DFT results

Ga<sub>4</sub>Sb<sub>3</sub>As (I-42m) / DFT-HSE06 / computed minimum vertical gap between the valence and conduction bands: 0.88 eV [experiment: GaAs0.25Sb0.75 (alloy, F-43m): band gap = 0.68 eV (polycrystal, 300 K, optical)]